Formula & Symmetry & System & Theory & Remark & Result \\
\hline
monoclinic HfO2 & P21/c & Si on Hf's site next to interstitial O, in its lowest form at each charge & r²SCAN & the supercell may bias an open shell's anisotropy; not checked against measurements & sensitivity of the defect formation energy to biaxial tensile strain in the (001) plane, charge state +1, electron chemical potential at the VBM 117 meV/%; strain coefficient of the formation energy for uniaxial stress along [100], tension positive, charge state q = +1, E_F = VBM 61 meV/% \\
baddeleyite (ZrO₂) & - & zirconium–oxygen divacancy (V_Zr–V_O), in its lowest form at each charge & DD-r2SCAN & the supercell may bias an open shell's anisotropy; not checked against measurements & sensitivity of the defect formation energy to biaxial tensile strain in the (001) plane, charge state -3, electron chemical potential at the VBM -146 meV/%; strain coefficient of the formation energy for uniaxial stress along [100], tension positive, charge state q = -3, E_F = VBM -171 meV/% \\